Computed values

Formula & Space group & System & Functional & Remark & Result \\
\hline
unmodified GaN (10-10) surface & - & ordered monolayer of the carboxylic acid C12H24O2 (R-COOH → RCOO* + H*, R = undecyl, H* on a surface anion), 4.06 × 10¹⁴ molecules/cm², 2 per cell & rev-vdW-DF2 & - & N_gauche in the tails 0 per cell; number of adsorbate–surface bonds averaged over the molecules 1.5 per molecule; mean d(O_mol–Ga_surf) 1.95 Å \\
HfZrO4 & Cmmm & Ag on Zr's site, with the pure elements as reservoirs & r²SCAN with HSE06 band edges & not checked against measurements & midgap formation energy 10.78 eV; stable charge state q at midgap EF -2 e \\
diffusion of the pair of substitutional S and a vacancy on Al sites along the Σ3 (112)[1-10] symmetric tilt grain boundary in CsCl-type RuAl & - & - & DFT (PBEsol) & not checked against measurements; the defect's lowest form includes an antisite, and might come apart; not relaxed in its magnetic state & defect formation energy at the boundary minus that of the same defect in bulk RuAl -0.53 eV \\
bare anatase TiO2(001) & - & etch step CH2F2(g) → CH2 (on 2 O) + 2 F (each on 1 Ti), with the surface's Ti-O and Ti-O parted (CH2F2 breaking its C-F bond), 1.28 nm² cell & rev-vdW-DF2//r²SCAN+rVV10 & not checked against measurements; the surface is metastable, as it has a lower form & reaction barrier with respect to the adsorbed reactant 0.67 eV; saddle-point energy relative to the separated reactants 0.18 eV; backward reaction barrier 4.24 eV; overall energy barrier (largest energy rise from any state to any later state) 0.67 eV \\
dissociation of H from adsorbed BHOC(CH₃)(CHC(CH₃)(O)), leaving BOC(CH₃)(CHC(CH₃)(O))* with H* also adsorbed, at Ir(100) & - & - & harmonic transition-state theory on optB88-vdW//rev-vdW-DF2 & the same calculation in rev-vdW-DF2 missed its lab check on barriers; the saddle is mainly another motion than the bond's breaking & log10 kf(200 °C) in s⁻¹ 12.1; log10 kf(300 °C) in s⁻¹ 12.2; log10 kf(400 °C) in s⁻¹ 12.3; log10 of the reverse rate constant in s⁻¹ at 300 °C, per site at unit coverages 4.2 \\
zinc blende ZnS & - & under no external stress & HSE06 on r²SCAN+rVV10 geometries & this method missed its lab check & calculated band-gap energy 3.4 eV \\
gas-phase formation of ZnHCl and SiCl(CH₃)₃ from ZnCl₂ and SiH(CH₃)₃ via ligand exchange & - & - & transition-state theory with Eckart tunneling on ωB97M-V//ωB97X-D3(BJ) & not checked against measurements & log10 of the bimolecular rate constant in cm³/(molecule·s) at 100 °C (high-pressure limit) -24.4; log10 of the bimolecular rate constant in cm³/(molecule·s) at 200 °C (high-pressure limit) -22.1; log10 of the bimolecular rate constant in cm³/(molecule·s) at 300 °C (high-pressure limit) -20.6; log10 of the bimolecular rate constant in cm³/(molecule·s) at 400 °C (high-pressure limit) -19.5 \\
the reaction SiH2Cl2* → SiH2Cl* + Cl* on Si-terminated IrSi(011) (axes b < a < c) precovered with 7.6 Si per nm² & - & 1.57 nm² cell & harmonic transition-state theory on RPBE//rev-vdW-DF2 & the reactant is unbound in this method, so this means little & log10 kf(200 °C) in s⁻¹ 5.4; log10 kf(300 °C) in s⁻¹ 6.5; log10 kf(400 °C) in s⁻¹ 7.3 \\